1. monoclinic hafnium oxide [P2<sub>1</sub>/c, No. 14], Sc–Si defect pair (Sc<sub>Hf</sub>–Si<sub>Hf</sub>), charge -2, spin 1/2, about C1 symmetry, nucleus: O with 3 Hf at 2.07 to 2.13 Å, 2.8 Å from the atom with the most spin: HSE06 isotropic ¹⁷O hyperfine coupling a -42.2 MHz, axial ¹⁷O hyperfine coupling b (A∥ = a + 2b) -4.18 MHz, quadrupole coupling eQVzz/h of ¹⁷O 1.01 MHz, field-gradient asymmetry η 0.46, net spin on the atom (in its Voronoi cell) 0.049 electrons, net s spin on the atom (in its PAW sphere) 0.005 electrons